Simulation summary

Er3InN (Pm-3m) was studied in HSE, where its DOS near EF (about ±0.2 eV) equals 0.339 states/eV per atom, its spin polarization near the Fermi level equals -1.71 % and its maximum local spin moment equals 3.014 μB. Within LDA, L21 InPd2Ti is found to have a DOS near EF (about ±0.2 eV) of 0.812 states/eV per atom, a mean Fermi speed of 2.982 10⁵ m/s, a Hill shear modulus of 30.89 GPa, an aggregate Young's modulus Y (VRH) of 87.64 GPa, an elastic stiffness c11 of 188.1 GPa and an elastic stiffness c12 of 175.2 GPa. Within vdW-DF-cx, AuTa3 (Cmmm) is found to have a DOS near EF (about ±0.2 eV) of 0.796 states/eV per atom and a mean Fermi speed of 4.064 10⁵ m/s. Within r²SCAN, Ru3Ta2 (I4/mmm) is found to have a DOS near EF (about ±0.2 eV) of 0.633 states/eV per atom, a directionally averaged bare plasma frequency of 2.454 eV, a free-carrier plasma energy in the ab plane of 2.777 eV, a c-axis Drude plasma frequency of 1.627 eV, a directionally averaged resistivity–mean free path product of 21.29 10⁻¹⁶ Ω m² and an ab-plane ρ × λ of 16.71 10⁻¹⁶ Ω m².